DFT results

CsCoPuSe3 (Cmcm)
functional: HSE
computed minimum direct energy gap: 1.42 eV

Li2Ta2O3F6 (P3_121, no. 152)
functional: r²SCAN shifted to the HSE06 gap
n(E ⊥ c) at 589 nm: 1.68
refractive index along the c axis at 589 nm: 1.60

BaSrZnN2 (I4mm, no. 107)
functional: r²SCAN
single-crystal elastic constant C11: 103 GPa
single-crystal elastic constant C12: 29.9 GPa
single-crystal elastic constant C13: 43.4 GPa
single-crystal elastic constant C33: 147 GPa
single-crystal elastic constant C44: 17.9 GPa
single-crystal elastic constant C66: 41.3 GPa

CaYbAsCl (R3m)
functional: r²SCAN+rVV10
plasma frequency ωp: 0.83 eV
rms Fermi velocity ⟨v_F²⟩^(1/2): 1.58 ×10⁵ m/s
bulk resistivity × electron mean free path: 195 ×10⁻¹⁶ Ω m²
minimum plasma energy ħω_p: 0.78 eV
max. plasma freq.: 0.86 eV
resistivity–mean free path product along the best axis: 178 ×10⁻¹⁶ Ω m²

PtSn3S8 (R-3m, no. 166)
functional: r²SCAN+rVV10
band-gap shift per unit pressure: -158 meV/GPa
computed dE_g/d ln V: 4.03 eV
computed volume deformation potential of the minimum direct band gap: 4.14 eV
incompressibility K: 25.5 GPa

TaNb6Ru (I4/mmm, no. 139)
functional: r²SCAN
remark: metallic, and in good metals electrons carry most of the heat
B/G ratio: 3.34
longitudinal wave speed cL: 5.22 km/s
transverse elastic wave velocity vt: 2.41 km/s
average sound velocity: 2.72 km/s
Debye characteristic temperature: 313 K
amorphous limit of the lattice thermal conductivity: 0.84 W/m-K

Sm2CdGe2 (P4/mbm)
functional: r²SCAN
PDOS(EF) of samarium 5d orbitals per eV per atom of Sm: 0.55
PDOS(EF) of cadmium 4d orbitals per eV per atom of Cd: 0.012
PDOS(EF) of germanium 4s orbitals per eV per atom of Ge: 0.003
PDOS(EF) of germanium 4p orbitals per eV per atom of Ge: 0.16

BaZnSi (Pmmm, no. 47)
functional: r²SCAN
ratio of absorption cross-section to particle volume for a small sphere suspended in water at wavelengths of 400 to 700 nm: 14 μm²/μm³
ratio of absorption cross-section to particle volume for a small sphere suspended in water at wavelengths of 700 to 1350 nm: 7.4 μm²/μm³

Tl2AgInF6 (Fm-3m, no. 225)
functional: r²SCAN
NN In–F separation: 2.07 angstrom
NN Ag–F separation: 2.37 angstrom
NN Tl–F separation: 3.15 angstrom

Sn3AsSe6 (P2_1/m, no. 11)
functional: r²SCAN+rVV10
single-crystal elastic constant C11: 37.5 GPa
single-crystal elastic constant C12: 25.4 GPa
single-crystal elastic constant C13: 25.8 GPa
single-crystal elastic constant C22: 77.2 GPa
single-crystal elastic constant C23: 24.2 GPa
single-crystal elastic constant C33: 37.7 GPa

YCoSn3 (I4mm, no. 107)
functional: r²SCAN
average volume per atom: 22.9 Å3/atom

Sr2PtZn (Amm2, no. 38)
functional: r²SCAN
N(EF): 0.51 per eV per atom

WCrRh6 (P4/mmm)
functional: r²SCAN
plasma frequency ωp: 5.57 eV
rms Fermi velocity ⟨v_F²⟩^(1/2): 4.60 ×10⁵ m/s
bulk resistivity × electron mean free path: 8.03 ×10⁻¹⁶ Ω m²
minimum plasma energy ħω_p: 5.42 eV
max. plasma freq.: 5.64 eV
resistivity–mean free path product along the best axis: 7.99 ×10⁻¹⁶ Ω m²

CaDyCuSe3 (Cmcm)
functional: r²SCAN
ΔEf: -1.74 eV per atom

La2PtAu3Ga4 (P-4m2, no. 115)
functional: r²SCAN
remark: metallic, and in good metals electrons carry most of the heat
B/G ratio: 3.48
longitudinal wave speed cL: 3.67 km/s
transverse elastic wave velocity vt: 1.67 km/s
average sound velocity: 1.89 km/s
Debye characteristic temperature: 205 K
amorphous limit of the lattice thermal conductivity: 0.52 W/m-K

Rb2TlV2F7 (I4/mmm, no. 139)
functional: r²SCAN+U shifted to the HSE06 gap
n(0): 1.63
ε_inf: 2.64
589 nm refractive index: 1.65
static electronic birefringence: 0.003
birefringence value (Δn) at λ = 589 nm: 0.006
constringence: 35

Ag3Mn3VS8 (R-3m, no. 166)
functional: r²SCAN
ΔEf: -0.69 eV per atom

ScCoRuSi (F-43m, no. 216)
functional: r²SCAN
single-crystal elastic constant C11: 383 GPa
single-crystal elastic constant C12: 116 GPa
single-crystal elastic constant C44: 98.7 GPa

Ba3Pd6Sb2As (P-3m1, no. 164)
functional: r²SCAN+rVV10
size of the As NMR quadrupolar coupling CQ: 86.0 MHz
position of the highest-frequency peak in the arsenic NQR spectrum: 43.0 MHz

Ba4PtZn3 (Pmm2)
functional: r²SCAN
reflectance (λ = 450 nm): 35 %
reflectance (λ = 550 nm): 54 %
reflectance (λ = 633 nm): 59 %
reflectance (λ = 650 nm): 59 %

ordered CaZr0.25Ti0.75SiO5 (P-1, no. 2)
functional: r²SCAN shifted to the HSE06 gap
refractive index at 589 nm in a direction 25° from the a axis: 1.89
refractive index n for 589 nm light polarised at 14° to the c axis: 1.91
real part of the refractive index at 589 nm with the electric field 7° off the b axis: 2.05

Ba2SrOsO6 (I4/m)
functional: r²SCAN
Ba 5p orbital occupancy per atom: 5.9
normalized first moment of the occupied Ba 5p projected density of states about EF: -12.27 eV
Os 5d orbital occupancy per atom: 4.9
normalized first moment of the occupied Os 5d projected density of states about EF: -5.27 eV
O 2p orbital occupancy per atom: 5.0
normalized first moment of the occupied O 2p projected density of states about EF: -3.25 eV

CuZnCoF6 (C2/c, no. 15)
functional: r²SCAN+U
band-gap shift per unit pressure: -29.8 meV/GPa
computed dE_g/d ln V: 2.57 eV
computed volume deformation potential of the minimum direct band gap: 2.58 eV
normalized volume derivative of the magnetic moment, (V/M)(dM/dV): 0.04
incompressibility K: 86.3 GPa

Ba6La2Co4O15 (Cc, no. 9)
functional: r²SCAN+U
mean Bader basin volume V_Bader of Ba: 23.4 Å^3
mean Bader basin volume V_Bader of La: 17.5 Å^3
mean Bader basin volume V_Bader of Co: 9.5 Å^3
mean Bader basin volume V_Bader of O: 14.5 Å^3

iron platinum (I4_1/amd, no. 141)
functional: r²SCAN
(ρλ)_max (worst transport axis): 10.8 ×10⁻¹⁶ Ω m²
current spin polarization: 59 %

YNi2Al2 (I4/mmm, no. 139)
functional: r²SCAN
Al-site Vzz: -0.40 ×10²¹ V/m²
aluminum electric field gradient (EFG) asymmetry parameter: 0.00
size of the Al NMR quadrupolar coupling CQ: 1.41 MHz
position of the highest-frequency peak in the aluminum NQR spectrum: 0.423 MHz

Y3CrC3 (Cmcm, no. 63)
functional: r²SCAN
TC: 64 K
T_ord (mean field): 83 K
Curie-Weiss temperature θCW: 82 K
magnon band width: 253 meV

TaVSi (P-62m, no. 189)
functional: r²SCAN
G: 126 GPa
elastic modulus (E): 315 GPa
Poisson ratio: 0.25
ρ_calc: 9.81 g cm⁻³
incompressibility K: 207 GPa
universal anisotropy: 0.25

zinc indate (Pnma, no. 62)
functional: r²SCAN
energy above the ground-state hull: 73 meV/atom
cohesive energy (E_coh): 4.24 eV per atom
ρ_calc: 6.62 g cm⁻³

Sr2PdIn2Sn4 (I4/mmm, no. 139)
functional: r²SCAN
ε″ (interband, 0.5 eV): 98
ε″ (interband, 0.75 eV): 41
ε″ (interband, 1 eV): 24
ε″ (interband, 1.25 eV): 26
ε″ (interband, 1.5 eV): 28
ε″ (interband, 2 eV): 23

Eu2BiNbO6 (C2/m, no. 12)
functional: r²SCAN
average volume per atom: 14.6 Å3/atom

Rh3CuIn2 (P4/mmm)
functional: r²SCAN
ratio of absorption cross-section to particle volume for a small sphere suspended in water at wavelengths of 400 to 700 nm: 18 μm²/μm³
ratio of absorption cross-section to particle volume for a small sphere suspended in water at wavelengths of 700 to 1350 nm: 5.9 μm²/μm³